Computed values

Task: estimate the DFT-HSE06 result for Ti₁₆Ge₈O₄₇Se (space group No. 1).
Answer: heat of formation -2.62 eV atom⁻¹

Task: estimate the r2SCAN+DMFT at 600 K with a fixed double counting result for CuAu-type PtNi (double counting: fixed, kelvin: 600).
Answer: smaller of the magnetic-ion shares of the valence and conduction band edge states in DMFT, taken as 0 when no gap exists or a wide band sets it 0.00 %